Calculated properties

## Ir2Fe5CrN2 (I4/mmm)
PBEsol results
remark: doubtful: two programs disagree under PBEsol
density of states within about 0.4 eV of the Fermi level: 1.004 states/eV per atom

## Co4Ge (I4/m)
PBEsol results
density of states within about 0.4 eV of the Fermi level: 1.272 states/eV per atom
spin polarisation near the Fermi level: -43.52 %
highest zone-centre vibration of the computed cell: 281.9 cm⁻¹
largest spin moment on one atom: 1.197 μB

## In4Cd3ZnMg4 (P-43m)
r2SCAN+SOC results
density of states within about 0.4 eV of the Fermi level: 0.349 states/eV per atom

## SnW3Se4Te4 (Pmm2)
HSEsol results
density of states within about 0.4 eV of the Fermi level: 0.192 states/eV per atom

## TaNbW2Mo8 (P-1), +2.4% biaxial strain in the (100) plane
HSE06 results
density of states within about 0.4 eV of the Fermi level: 0.384 states/eV per atom
mean in-plane stress, positive in tension: 9.987 GPa

## Au2NbHf5 (P-4m2)
r2SCAN results
density of states within about 0.4 eV of the Fermi level: 0.752 states/eV per atom
highest zone-centre vibration of the computed cell: 246.2 cm⁻¹
energy of mixing from Nb3Au and Hf3Au in the Pm-3n structure: -21.05 meV/atom

## Al2ZnLaGe (Fmm2)
HISS results
density of states within about 0.4 eV of the Fermi level: 0.386 states/eV per atom

## Zn4Y3LaCa4 (Cm)
vdW-DF3-opt2 results
density of states within about 0.4 eV of the Fermi level: 0.987 states/eV per atom

## Zn2Sn2AsBiSb2 (C2)
r2SCAN results
density of states within about 0.4 eV of the Fermi level: 0.044 states/eV per atom
highest zone-centre vibration of the computed cell: 225.5 cm⁻¹
energy of mixing from Zn2Sn2AsSb3 and Zn2Sn2AsBi3 in the C2 structure: -1.798 meV/atom

## GaIn2AlPSb3 (Pm)
LDA results
density of states within about 0.4 eV of the Fermi level: 0.118 states/eV per atom
highest zone-centre vibration of the computed cell: 350.5 cm⁻¹

## Ni8Pt2FeMn (C2/m)
LDA results
density of states within about 0.4 eV of the Fermi level: 1.290 states/eV per atom
spin polarisation near the Fermi level: -32.89 %
largest spin moment on one atom: 3.152 μB

## V3Ta2MoC6 (P4mm)
HSE06 results
density of states within about 0.4 eV of the Fermi level: 0.348 states/eV per atom

## TaNb2Au6Ga3 (Cmmm)
HSE06 results
density of states within about 0.4 eV of the Fermi level: 0.391 states/eV per atom

## AuZn2Pt (P4/mmm)
HSE06 results
density of states within about 0.4 eV of the Fermi level: 0.230 states/eV per atom
highest zone-centre vibration of the computed cell: 195.1 cm⁻¹

## BiCo4Mn4Sb3 (P-43m)
r2SCAN results
remark: doubtful
density of states within about 0.4 eV of the Fermi level: 0.608 states/eV per atom
spin polarisation near the Fermi level: 55.99 %
shear modulus (Hill average): 57.34 GPa
Young's modulus (Hill average): 143.5 GPa
elastic constant C11: 172.6 GPa
elastic constant C12: 57.69 GPa

## Pd3Co2MnTi3Zr3 (Cmm2)
LDA results
density of states within about 0.4 eV of the Fermi level: 0.916 states/eV per atom